crystal; space group; method; slope of Eg versus pressure [meV/GPa]; calculated hydrostatic deformation potential of the gap (dE_g/dlnV) [eV]; calculated aV (lowest direct gap) [eV]; hydrostatic bulk modulus [GPa]
ordered AgGaTe0.5S1.5; No. 5; DFT (r2SCAN); 56.4; -3.32; -3.32; 58.9